Calculated properties

| crystal | case | functional | remark | height h above the top non-H atom of the adsorbate-free slab [Å] |
|---|---|---|---|---|
| monoclinic ZrO2(-111) hydroxylated to 4.5 bridged OH groups/nm² | Hf atom (bonded to 3 N and 2 C, and to 2 O of the surface) of intact adsorbed HfCp(NMe2)3, 0.75 nm⁻² coverage | r2SCAN+rVV10 | partly dissociated, with a bond stretched by over 18%; at best metastable, as a reacted form is lower; a bond of the surface opens | 1.5 |
| clean (-111) face of HfO2 in the monoclinic phase | F atom (in F4W; bonded to W; F-W 1.85 Å) of the adsorbed product of the step WF5* → WF4* + F* (earlier: WF6 dissociates at its bond to F), 0.76 nm⁻² coverage | r2SCAN+rVV10 | the product may have lower forms | 3.0 |